{"compound": "reaction of H3PO4 with Si(NH2)3–NHSi(CH3)3 (model compound for SiCN) that cleaves the Si–N linkage in aqueous solution", "system": "3 added explicit waters, c(etchant) = 1 mol/L, associative path instead of the lowest path located", "method": "r2SCAN-D4/SMD//B3LYP-D4", "remark": "this method missed its lab check; ωB97M-V's Si-N barriers are far below those from measured etch rates", "Gibbs free energy barrier at 25 °C (largest rise from the reactants or any preceding minimum) [kJ/mol]": 46.9}
{"compound": "the aqueous oxidation of the In-As bond of In(OH)2(H2O)-AsH2 (a cluster model of InAs) by Br2", "system": "3 further explicit waters, etchant at 1 mol/L, multistep oxidation", "method": "ωB97M-V/SMD//B3LYP-D4", "remark": "this method missed its lab check; another path, with a much lower barrier, may be taken instead; rough, as its top isn't a saddle; the metal has fewer neighbors than in many solids, so may react far more easily than its film; the metal may hold too few waters; ωB97M-V's barriers on metals are below measured ones", "Gibbs free energy barrier at 25 °C (largest rise from the reactants or any preceding minimum) [kJ/mol]": 12.4, "log10(k_Eyring/s⁻¹) per bond at 25 °C with 1 mol/L etchant": 10.6}